Simulation summary

Task: estimate the rev-vdW-DF2//r2SCAN+rVV10 result for the reaction O-H* + Hf(NMe2)4 → O-Hf(NMe2)3* + HNMe2 (Hf(NMe2)4 = tetrakis(dimethylamido)hafnium) at a full inhibitor layer of methoxytrimethylsilane (bound by SiMe3(OMe) + H* → SiC3H9* + CH4O; 2.5 per nm²), less one molecule per cell, on amorphous HfO2 with 6.7 OH per nm² (1.19 nm² cell) (remark: not checked against measurements; from a constrained structure, not a true saddle; one patch of a glass that a learned potential made).
Answer: ΔE$_{TS}$ (vs. separated reactants) -0.61 eV and E$_{TS}$(inhibited) − E$_{TS}$(uninhibited), each at its best site 1.05 eV